DFT results

Na3V5O14 in P31m by r2SCAN → m<sub>e</sub>* (DOS) 5.2 m0, conduction-band effective DOS at room temperature 3e+20 per cm³, gap to the next-higher conduction band 0.00 eV, effective mass of holes 11 m0, hole DOS effective mass 14 m0, valence band effective density of states N<sub>v</sub> at room temperature 1.3e+21 per cm³
C<sub>5</sub>H<sub>8</sub>N<sub>2</sub>O in P-1 by r²SCAN+rVV10 → m<sub>e</sub>* (DOS) 6.1 m0, conduction-band effective DOS at room temperature 3.8e+20 per cm³, gap to the next-higher conduction band 0.25 eV, effective mass of holes 12 m0, hole DOS effective mass 14 m0, valence band effective density of states N<sub>v</sub> at room temperature 1.4e+21 per cm³
C10H13N3O in P-1 by r²SCAN+rVV10 → m<sub>e</sub>* (DOS) 4.9 m0, conduction-band effective DOS at room temperature 2.7e+20 per cm³, gap to the next-higher conduction band 0.15 eV, effective mass of holes 14 m0, hole DOS effective mass 11 m0, valence band effective density of states N<sub>v</sub> at room temperature 9.1e+20 per cm³
C<sub>20</sub>H<sub>15</sub>NS in P2<sub>1</sub> by r²SCAN+rVV10 → m<sub>e</sub>* (DOS) 6.9 m0, conduction-band effective DOS at room temperature 4.5e+20 per cm³, gap to the next-higher conduction band 0.00 eV, effective mass of holes 8.0 m0, hole DOS effective mass 6.5 m0, valence band effective density of states N<sub>v</sub> at room temperature 4.2e+20 per cm³